Task: estimate the PBEsol result for ordered Zr₀.₅Ti₀.₅S₂ in P-4m2, No. 115 (remark: doubtful: the gap is so narrow that the bands may be inverted).
Answer: hole effective mass mh* harmonically averaged over directions 0.251 m0

Task: estimate the PBE result for rutile zinc fluoride (+3% [001] uniaxial strain) (remark: doubtful).
Answer: hole effective mass mh* harmonically averaged over directions 3.640 m0

Task: estimate the PBEsol result for HfSi₃O₈ in P3m1, No. 156.
Answer: hole effective mass mh* harmonically averaged over directions 1.623 m0

Q: What does PBE give for La₃YO₆ in P3m1, No. 156 (+1% (0001) biaxial strain, out-of-plane dimension fixed) (remark: doubtful)?
A: The hole effective mass mh* harmonically averaged over directions is 3.448 m0.

Task: estimate the r2SCAN result for CSi₁₁ in C2, No. 5.
Answer: hole effective mass mh* harmonically averaged over directions 0.247 m0

Q: What does PBEsol give for Ga₄Cl₇ in R-3m, No. 166 (under 4 GPa pressure)?
A: The hole effective mass mh* harmonically averaged over directions is 1.639 m0.

Task: estimate the LDA result for GeBiSbTe4 in R-3m (-1% uniaxial strain along [1-100]).
Answer: hole effective mass mh* harmonically averaged over directions 0.076 m0

Task: estimate the revTPSS result for AlSi₂TaO₈ in I-4m2, No. 119 (cell parameters taken from ScSi₂TaO₈).
Answer: hole effective mass mh* harmonically averaged over directions 2.250 m0

Task: estimate the SCAN result for LuInGa₂O₆ in R3, No. 146 (biaxial ε∥ = +1.6%, (0001) plane) (remark: doubtful).
Answer: hole effective mass mh* harmonically averaged over directions 2.148 m0

Task: estimate the SCAN result for TiSiC₂ in R3m, No. 160.
Answer: hole effective mass mh* harmonically averaged over directions 1.367 m0

Task: estimate the PW91 result for cubic strontium stannate (under 7.5 GPa pressure) (remark: doubtful).
Answer: hole effective mass mh* harmonically averaged over directions 1.001 m0

Q: What does GFN1-xTB (tight binding) give for ordered Ge₀.₅Si₂.₅N₄ in Pm, No. 6 (sheared by +2.25% between the [010] and [001] axes)?
A: The hole effective mass mh* harmonically averaged over directions is 1.836 m0, the total energy per atom referenced to zero strain is 1.162 meV per atom and the shear stress component is 1.432 GPa.

Q: What does r²SCAN+D3(BJ) give for In2SbBr in Cm?
A: The hole effective mass mh* harmonically averaged over directions is 0.429 m0.

Q: What does PBE+D4 give for AgBeN in P2₁/c, No. 14?
A: The hole effective mass mh* harmonically averaged over directions is 0.738 m0.

Task: estimate the PBE result for SnGeSe2 in Pmc21 (-2% uniaxial strain along [100]).
Answer: hole effective mass mh* harmonically averaged over directions 0.352 m0

Task: estimate the r2SCAN result for BaSrHf2O6 in Imm2 (+2.25% shear strain between [100] and [010]) (remark: doubtful).
Answer: hole effective mass mh* harmonically averaged over directions 2.136 m0